Computed values

r2SCAN+rVV10 gives an ultrathin sheet of SnInTe (R-3m) (layer count 2) an electron affinity of 4.46 eV.
HISS predicts that AuPt4 (C2/m) has a volume of 15.4 Å³/atom.